Simulation summary

We ran r²SCAN on Cu₃MnI₆O₁₈ in P1̄, triclinic and found that its calculated density is 5.28 g/cm^3, its formation energy ΔE_cp relative to the most competing phases is 123 meV/atom, its cohesive energy E_c is 3.07 eV/atom and its DOS at E_F is 0.22 per eV per atom.